Calculated properties

tetragonal CuAg3Zn12 (#123) was studied in DFT-r2SCAN, where its copper 3d occupation number per atom equals 9.8, its Cu 3d-band center vs. EF (occupied states) equals -3.66 eV, its silver 4d occupation number per atom equals 9.8, its Ag 4d-band center vs. EF (occupied states) equals -5.88 eV, its zinc 3d occupation number per atom equals 10 and its Zn 3d-band center vs. EF (occupied states) equals -8.08 eV.

tetragonal Sr4BiP2 (#122) was studied in r2SCAN+rVV10, where its zz component of the Sr electric-field-gradient tensor in its principal axis system equals -3.18 ×10²¹ V/m², its ηQ(Sr) equals 1, its modulus of the strontium nuclear quadrupole coupling e²Qq/h equals 23.4 MHz, its Sr NQR frequency ν_NQR (highest line) equals 3.57 MHz, its zz component of the Bi electric-field-gradient tensor in its principal axis system equals 11.7 ×10²¹ V/m² and its ηQ(Bi) equals 0.00.

monoclinic Ag4HgSi2S7 (#9) was studied in r2SCAN shifted to the HSE06 gap, where its calculated onset energy in excess of the band gap Eg equals 0.43 eV, its optical absorption edge at 10 μm⁻¹ (direct transitions only) equals 2.94 eV, its α_dir(589 nm) equals 0.00 per μm and its ideal solar conversion efficiency of a 0.5 micron thick PV cell without phonon-assisted absorption equals 11.4 %.

cubic Cs2KCrF6 (#225) was studied in r2SCAN+U, where its electron density-of-states effective mass equals 5.3 mₑ, its effective conduction band density of states (300 K) equals 3.1e+20 cm⁻³, its splitting between the lowest CB and the next like-spin CB equals 0.04 eV, its energy offset to the CBM of the other spin channel equals 0.84 eV, its mdh* equals 44 mₑ and its 300 K effective density of valence-band states NV equals 7.3e+21 cm⁻³.